DFT results

Be3MgS2Se2 (#160) by PET-OMat-S (machine-learned potential) → lowest optical-branch frequency at the BZ center (negative for an imaginary mode) 49.94 cm-1
Mg5CdO6 (#12), +1.5% biaxial strain in the (001) plane by PBEsol → longest Cd bond length in the first coordination shell 2.295 Å, out-of-plane strain ε⊥ for the (001) orientation -0.778 %
PtCu2Al2 (#160) by LAK → calculated band gap 0.00 eV
PbZrO2Se (P4/mmm), at 20 GPa by MACE-MPA-0 (machine-learned potential) → volume 16.6 Å³ per atom